DFT results

crystal & symmetry & case & theory & calculated energy gap [eV] \\
\hline
Sc3Pt2In & P4/mmm & (101) surface, 9.4 Å film & HSE06 & 0.00 \\
tetragonal AlTa2O6 & No. 136 & (1 0 0) slab, film thickness 4.6 Å & HSE03 & 0.00 \\